compound & space group & system & theory & result \\
\hline
rhombohedral ZrSc$_{2}$NaO$_{2}$N$_{2}$ & R-3m & - & r2SCAN+rVV10 & contrast of the reflectance between polarisations at 633 nm 25 points \\
LiMgSn & F-43m & - & r2SCAN & contrast of the reflectance between polarisations at 633 nm 0 points; redness a* less yellowness b* 69 \\
spinel LiTi2O4 & Fd-3m & - & r2SCAN & contrast of the reflectance between polarisations at 633 nm 0 points; mean ε2 of the transitions between bands from 800 to 2500 nm 5.8; mean absorption of a small sphere in water from 700 to 1350 nm 21.2 μm² per μm³; mean absorption of a small sphere in water from 400 to 700 nm 0.8 μm² per μm³ \\
half-Heusler MgAuSn & F-43m & - & r2SCAN & contrast of the reflectance between polarisations at 633 nm 0 points \\
trigonal WN$_{2}$H$_{2}$ & P-3m1 & - & r2SCAN & contrast of the reflectance between polarisations at 633 nm 61 points \\
orthorhombic Bi$_{3}$Li$_{4}$ & Immm & wavelength: 633, thickness: 10 & r2SCAN & contrast of the reflectance between polarisations at 633 nm 85 points \\
trigonal Re$_{5}$TiO$_{18}$ & P-3m1 & - & r2SCAN & contrast of the reflectance between polarisations at 633 nm 3 points; mean ε2 of the transitions between bands from 800 to 2500 nm 5.6; mean absorption of a small sphere in water from 700 to 1350 nm 33.1 μm² per μm³; mean absorption of a small sphere in water from 400 to 700 nm 4.4 μm² per μm³ \\
cubic Zr$_{3}$CaN$_{4}$ & Pm-3m & - & r2SCAN & contrast of the reflectance between polarisations at 633 nm 0 points; mean ε2 of the transitions between bands from 800 to 2500 nm 2.1; mean absorption of a small sphere in water from 700 to 1350 nm 9.4 μm² per μm³; mean absorption of a small sphere in water from 400 to 700 nm 31.8 μm² per μm³ \\
trigonal SnGa$_{3}$In$_{2}$Bi$_{2}$O$_{11}$ & P3m1 & - & r2SCAN & contrast of the reflectance between polarisations at 633 nm 8 points; mean ε2 of the transitions between bands from 800 to 2500 nm 1.7; mean absorption of a small sphere in water from 700 to 1350 nm 22.4 μm² per μm³; mean absorption of a small sphere in water from 400 to 700 nm 14.4 μm² per μm³ \\
cubic indium monotelluride (InTe) & Fm-3m & - & r2SCAN & contrast of the reflectance between polarisations at 633 nm 0 points \\
cubic Al$_{22}$Cu$_{10}$Li$_{29}$Na$_{3}$ & I-43m & - & r2SCAN & contrast of the reflectance between polarisations at 633 nm 0 points; redness a* less yellowness b* 48 \\
tetragonal ZnCu$_{3}$Po$_{4}$ & I-42m & - & r2SCAN+rVV10 & contrast of the reflectance between polarisations at 633 nm 8 points \\
cubic Mo$_{4}$K$_{3}$O$_{12}$ & Im-3m & - & r2SCAN & contrast of the reflectance between polarisations at 633 nm 0 points; mean ε2 of the transitions between bands from 800 to 2500 nm 0.6; mean absorption of a small sphere in water from 700 to 1350 nm 43.8 μm² per μm³; mean absorption of a small sphere in water from 400 to 700 nm 3.3 μm² per μm³ \\
monoclinic Sc$_{5}$O$_{6}$ & C2/m & - & r2SCAN & contrast of the reflectance between polarisations at 633 nm 16 points; mean ε2 of the transitions between bands from 800 to 2500 nm 8.5; mean absorption of a small sphere in water from 700 to 1350 nm 8.2 μm² per μm³; mean absorption of a small sphere in water from 400 to 700 nm 62.5 μm² per μm³ \\
cubic Ti$_{3}$MgN$_{4}$ & Pm-3m & - & r2SCAN & contrast of the reflectance between polarisations at 633 nm 0 points; redness a* less yellowness b* 14 \\
orthorhombic Ag$_{2}$Ba$_{3}$Li$_{2}$NaPo$_{2}$Te$_{6}$ & Cmm2 & - & r2SCAN+rVV10 & contrast of the reflectance between polarisations at 633 nm 31 points; redness a* less yellowness b* 34 \\
trigonal YSiS & P3m1 & wavelength: 633, thickness: 10 & PBEsol & contrast of the reflectance between polarisations at 633 nm 6 points; redness a* less yellowness b* 24 \\
cubic GaMgLi$_{2}$ & F-43m & wavelength: 633, thickness: 10 & PBEsol & contrast of the reflectance between polarisations at 633 nm 0 points \\
tetragonal TiAlN$_{2}$ & P4/mmm & - & r2SCAN+rVV10 & contrast of the reflectance between polarisations at 633 nm 33 points \\
Sr2VMoO6 & P4/mmm & - & r2SCAN & contrast of the reflectance between polarisations at 633 nm 2 points; mean ε2 of the transitions between bands from 800 to 2500 nm 4.6; mean absorption of a small sphere in water from 700 to 1350 nm 30.0 μm² per μm³; mean absorption of a small sphere in water from 400 to 700 nm 14.2 μm² per μm³ \\
tetragonal VSc$_{23}$O$_{32}$ & P4/mmm & wavelength: 633, thickness: 10 & r2SCAN & contrast of the reflectance between polarisations at 633 nm 3 points; mean absorption of a small sphere in water from 400 to 700 nm 18.5 μm² per μm³; mean absorption of a small sphere in water from 700 to 1350 nm 32.1 μm² per μm³; mean ε2 of the transitions between bands from 800 to 2500 nm 1.2 \\
hexagonal Cu$_{3}$K$_{2}$Se$_{3}$ & P6$_{3}$/mcm & - & r2SCAN+rVV10 & contrast of the reflectance between polarisations at 633 nm 11 points \\
cubic Mo$_{7}$NbK$_{8}$O$_{24}$ & Pm-3m & - & r2SCAN & contrast of the reflectance between polarisations at 633 nm 0 points; mean ε2 of the transitions between bands from 800 to 2500 nm 0.8; mean absorption of a small sphere in water from 700 to 1350 nm 45.3 μm² per μm³; mean absorption of a small sphere in water from 400 to 700 nm 5.2 μm² per μm³ \\
cubic In$_{3}$O$_{4}$ & Fd-3m & - & r2SCAN & contrast of the reflectance between polarisations at 633 nm 0 points; redness a* less yellowness b* 5.0 \\
rhombohedral TbNdCa$_{3}$Te$_{3}$Se$_{2}$ & R3m & wavelength: 633, thickness: 10 & r2SCAN & contrast of the reflectance between polarisations at 633 nm 25 points \\
trigonal ZnCuSe$_{2}$ & P3m1 & - & r2SCAN & contrast of the reflectance between polarisations at 633 nm 9 points; mean ε2 of the transitions between bands from 800 to 2500 nm 10.9; mean absorption of a small sphere in water from 700 to 1350 nm 32.3 μm² per μm³; mean absorption of a small sphere in water from 400 to 700 nm 7.6 μm² per μm³ \\
orthorhombic HfEr$_{4}$As$_{2}$Se$_{2}$S & Immm & - & r2SCAN+rVV10 & contrast of the reflectance between polarisations at 633 nm 9 points; redness a* less yellowness b* 7.0 \\
rhombohedral Cu$_{4}$MgLi$_{7}$Ge$_{3}$Si & R3m & - & r2SCAN+rVV10 & contrast of the reflectance between polarisations at 633 nm 3 points; redness a* less yellowness b* 59 \\
ZrN & P63/mmc & - & r2SCAN+rVV10 & contrast of the reflectance between polarisations at 633 nm 16 points \\
CaAg6Mg2Ge4O12 & C2/m & - & r2SCAN & contrast of the reflectance between polarisations at 633 nm 52 points; mean ε2 of the transitions between bands from 800 to 2500 nm 0.0; mean absorption of a small sphere in water from 700 to 1350 nm 36.5 μm² per μm³; mean absorption of a small sphere in water from 400 to 700 nm 4.2 μm² per μm³ \\
orthorhombic Hf$_{2}$SrN$_{3}$ & Immm & - & r2SCAN & contrast of the reflectance between polarisations at 633 nm 29 points; mean ε2 of the transitions between bands from 800 to 2500 nm 4.6; mean absorption of a small sphere in water from 700 to 1350 nm 30.4 μm² per μm³; mean absorption of a small sphere in water from 400 to 700 nm 10.0 μm² per μm³ \\
trigonal Sn$_{12}$AgPd$_{11}$Mg$_{9}$Li$_{15}$ & P3m1 & wavelength: 633, thickness: 10 & r2SCAN+rVV10 & contrast of the reflectance between polarisations at 633 nm 1 points; redness a* less yellowness b* 75 \\